Computed values

formula; system; theory; remark; result
a-InGaZnO (In:Ga:Zn = 2:1:1); "O atom (bonded to 2 In, 2 Ga and 1 Zn; 4.00 Å from the defect) at interstitial H (charge -1; as a hydroxyl; nearest metals Ga at 2.4 Å, Ga at 2.7 Å, In at 2.7 Å, Ga at 2.8 Å and Ga at 3.1 Å)"; HSE06 on r2SCAN geometries; "such values missed their lab check; a learned potential made the glass; the structure isn't a minimum in HSE06; it may ionize in a larger cell; metals trap two of the electrons, and in HSE06 such forms are almost never as stable as charge +1"; ¹⁷O C_Q 3.04 MHz
Al(EtCp)I adsorbed on Al/Ni-terminated NiAl(110); -; rev-vdW-DF2; some starts fell apart, so it may be short-lived; "nearest surface Ni distance from adsorbate Al 2.38 Å; minimum Al(ads)-Al(surf) bond distance 2.87 Å; nearest surface Al distance from adsorbate I 3.08 Å; longest C-C bond length in the adsorbate 1.53 Å; length of the longest Al-C bond within the adsorbed species 2.19 Å; internal Al-I bond length of the adsorbate 2.77 Å"